compound; space group; case; theory; relative weight of four-phonon processes in the scattering of heat-conducting phonons at 600 K (r2SCAN Boltzmann transport) [%]; MFP below which phonons contribute 50% of κ_lat at 600 K (r²SCAN, BTE) [nm]
polar orthorhombic zirconium oxide; -; temperature: 600; r²SCAN; 6; 12.6
zircon-type yttrium orthophosphate; -; temperature: 600; r²SCAN; 12; 19.5
CaTiO3; R-3; temperature: 600; r²SCAN; 9; 16.4